| Crystal | Case | Theory | Remark | Result |
|---|---|---|---|---|
| dissociation step *CH₂C(O)O → *CH₂ + *CO₂ on the (111) facet of Mo | - | harmonic transition-state theory on rev-vdW-DF2 | this method missed its lab check on barriers | log10 of the forward rate constant in s⁻¹ (200 °C) 1.3; log10 of the forward rate constant in s⁻¹ (300 °C) 3.5; log10 of the forward rate constant in s⁻¹ (400 °C) 5.0; log10 of the backward rate constant in s⁻¹ (300 °C, per site at unit coverages) 4.4 |
| *HCOOH → *CHOH + *O on CO*-precovered Ru(0001), 5.9 CO* nm⁻² | in-plane cell area 1.02 nm² | harmonic transition-state theory on rev-vdW-DF2 | this method missed its lab check on clean surfaces' barriers | log10 of the forward rate constant in s⁻¹ (200 °C) 2.7; log10 of the forward rate constant in s⁻¹ (300 °C) 4.5; log10 of the forward rate constant in s⁻¹ (400 °C) 5.7 |
| surface step RhCl₃* + Al* → RhCl₂* + AlCl* on the (111) face of rhodium | - | harmonic transition-state theory on optB88-vdW//rev-vdW-DF2 | the same calculation in rev-vdW-DF2 missed its lab check on barriers; no saddle, as the path falls straight to the products | log10 of the forward rate constant in s⁻¹ (200 °C, per site at unit coverages) 12.3; log10 of the forward rate constant in s⁻¹ (300 °C, per site at unit coverages) 12.2; log10 of the forward rate constant in s⁻¹ (400 °C, per site at unit coverages) 12.2 |
| transfer of the cyclic CCHCHCHCH ligand from adsorbed Ir(cyclo[CCHCHCHCH])(CO)₂ to the Ir(211) surface, giving Ir(CO)₂* and cyclo[CCHCHCHCH]* | - | harmonic transition-state theory on RPBE//rev-vdW-DF2 | no saddle, and the path may rise further | log10 of the forward rate constant in s⁻¹ (200 °C) 8.4; log10 of the forward rate constant in s⁻¹ (300 °C) 9.1; log10 of the forward rate constant in s⁻¹ (400 °C) 9.6; log10 of the backward rate constant in s⁻¹ (300 °C, per site at unit coverages) 11.1 |